Calculations on Co substituting for In in delafossite CuInO2 (R-3m) (1 in 7) with BLYP (remark: doubtful: it includes the strain energy of another functional's geometry) yield a substitution energy of 1.99 eV.
Calculations on a Si-for-Ga substitution (Si_Ga) in ordered In0.75Ga0.25Te0.25Se0.75 (P3m1, no. 156) (1 of 4 replaced) with DFT-LDA (remark: doubtful: it includes the strain energy of another functional's geometry) yield a substitution energy of 1.32 eV.
With DFT (PBEsol), we obtain for Ge substituting for P (site 1 of 2) in GaAlP2 (Pmc21) (1 in 16) a substitution energy of 2.04 eV.
With PET-OMAD-S (machine-learned potential), we obtain for Al substituting for Si (6-fold site) in NbReSi (P31m) (1 in 9) a substitution energy of 0.90 eV.
With BLYP, we obtain for a Sr-for-Ba substitution (Sr_Ba) in barium phosphide (Ba3P) (P-31m, no. 162) (1 of 18 replaced) (remark: doubtful: it includes the strain energy of another functional's geometry) a substitution energy of -0.13 eV.
With rVV10, we obtain for a Co-for-Si substitution (Co_Si) (site 3 of 7) in ordered Ge0.125Si0.875 (P1, no. 1) (1 of 28 replaced) (remark: doubtful: it includes the strain energy of another functional's geometry) a substitution energy of 1.47 eV.
With MACE-MPA-0 (machine-learned potential), we obtain for a Bi-for-Ge substitution (Bi_Ge) (site 1 of 2) in ordered Si0.5Ge0.5 (P6_3mc, no. 186) (1 of 16 replaced) a substitution energy of 1.22 eV.
With DFT (PBE), we obtain for a Li-for-Mg substitution (Li_Mg) in magnesium scandium boride (MgScB4) (Pmmm, no. 47) (1 of 4 replaced) (remark: doubtful: it includes the strain energy of another functional's geometry) a substitution energy of 0.35 eV.
Calculations on Ba substituting for Sr in SrCrO4 (P21/c) (1 in 4) with DFT (PBEsol) yield a substitution energy of -0.01 eV.
With PW91, we obtain for a Pb-for-In substitution (Pb_In) in indium copper oxide (InCu3O2) (R-3m, no. 166) (1 of 4 replaced) (remark: doubtful: it includes the strain energy of another functional's geometry) a substitution energy of 0.48 eV.
Calculations on an Ag-for-Sr substitution (Ag_Sr) in strontium cadmium fluoride (SrCdF4) (R-3m, no. 166) (1 of 4 replaced) with DFT (PBE) (remark: doubtful: it includes the strain energy of another functional's geometry) yield a substitution energy of 8.65 eV.
Calculations on a Co-for-Pt substitution (Co_Pt) in potassium platinum carbide (K2PtC2) (P-3m1, no. 164) (1 of 6 replaced) with DFT (PBEsol) (remark: doubtful) yield a substitution energy of 2.25 eV.
Calculations on an Au-for-Pd substitution (Au_Pd) in palladium(II) selenide (P-3m1, no. 164) (1 of 18 replaced) with DFT (PBE) yield a substitution energy of 0.87 eV.
With SevenNet-0 (machine-learned potential), we obtain for a N-for-O substitution (N_O) (4-fold site) in M'-yttrium tantalate (1 of 16 replaced) a substitution energy of 4.94 eV.
Calculations on a P-for-S substitution (P_S) in shandite Sn2Rh3S2 (R-3m, no. 166) (1 of 8 replaced) with DFT (PBEsol) yield a substitution energy of 0.17 eV.
With DFT (PBEsol), we obtain for a F-for-O substitution (F_O) in rhodium dioxide (P4_2/mnm, no. 136) (1 of 16 replaced) a substitution energy of -0.50 eV.
With SevenNet-0+D3(BJ) (machine-learned potential), we obtain for a Pb-for-In substitution (Pb_In) in scandium indium nitride (Sc2InN3) (P-3m1, no. 164) (1 of 6 replaced) a substitution energy of 1.88 eV.
Calculations on a F-for-O substitution (F_O) (site 1 of 2) in YSi2NbO8 (I-4, no. 82) (1 of 16 replaced) with SevenNet-0 (machine-learned potential) yield a substitution energy of -0.53 eV.
With r2SCAN meta-GGA, we obtain for Br substituting for Te (site 1 of 2) in Zr2SSeTe2 (P3m1) (1 in 8) (remark: doubtful: it includes the strain energy of another functional's geometry) a substitution energy of -1.11 eV.
Calculations on an In-for-Mg substitution (In_Mg) in intermetallic MgNi2Ga (Fm-3m, no. 225) (1 of 8 replaced) with DFT (PBEsol) yield a substitution energy of 0.39 eV.
With DFT (PBEsol), we obtain for a Zr-for-Nb substitution (Zr_Nb) in intermetallic TaNb2Co3 (P4/mmm, no. 123) (1 of 8 replaced) a substitution energy of -0.41 eV.
Calculations on a Sb-for-Sn substitution (Sb_Sn) in hafnium tin selenide (HfSnSe4) (P-3m1, no. 164) (1 of 4 replaced) with DFT (PBE) (remark: doubtful: it includes the strain energy of another functional's geometry) yield a substitution energy of 0.69 eV.
With DFT (PBE), we obtain for a B-for-Si substitution (B_Si) (site 1 of 2) in SnHfSi2O8 (I-4m2, no. 119) (1 of 6 replaced) (remark: doubtful: it includes the strain energy of another functional's geometry) a substitution energy of 3.68 eV.
Calculations on a Ge-for-Al substitution (Ge_Al) (next to 8 Al and 4 Mo) in intermetallic NbMoAl6 (P4/mmm, no. 123) (1 of 24 replaced) with r2SCAN meta-GGA (remark: doubtful: it includes the strain energy of another functional's geometry) yield a substitution energy of 1.15 eV.
Calculations on Cr substituting for Fe in FeNi2 (I4/mmm) (1 in 9) with DFT (PBEsol) (remark: doubtful) yield a substitution energy of 0.13 eV.
With DFT (PBE), we obtain for an Au-for-Zn substitution (Au_Zn) (site 4 of 5) in ordered ZnS0.8Se0.2 (Cm, no. 8) (1 of 15 replaced) (remark: doubtful: it includes the strain energy of another functional's geometry) a substitution energy of 2.71 eV.
Calculations on a Ga-for-Ni substitution (Ga_Ni) (site 1 of 2) in intermetallic PtNi3Al4 (P4/mmm, no. 123) (1 of 12 replaced) with SevenNet-0 (machine-learned potential) yield a substitution energy of 1.44 eV.
Calculations on a Fe-for-Cr substitution (Fe_Cr) in chromium cobalt silicide (CrCo2Si) (Fm-3m, no. 225) (1 of 8 replaced) with r2SCAN meta-GGA yield a substitution energy of -0.50 eV.
Calculations on a Br-for-Cl substitution (Br_Cl) in HCdOCl (P6_3mc, no. 186) (1 of 8 replaced) with DFT (PBE) yield a substitution energy of 0.35 eV.
With DFT (PBE), we obtain for a Sn-for-In substitution (Sn_In) (site 2 of 2) in ordered Sc0.5In0.5N (P-3m1, no. 164) (1 of 9 replaced) a substitution energy of 0.35 eV.
Calculations on a Pb-for-Sb substitution (Pb_Sb) (site 2 of 2) in GST124 (R3m, no. 160) (1 of 8 replaced) with r2SCAN+rVV10 yield a substitution energy of -0.61 eV.
Calculations on a Ge-for-As substitution (Ge_As) (site 2 of 3) in ordered In0.5Al0.5P0.5As0.5 (Pm, no. 6) (1 of 6 replaced) with DFT-LDA (remark: doubtful: it includes the strain energy of another functional's geometry) yield a substitution energy of 1.59 eV.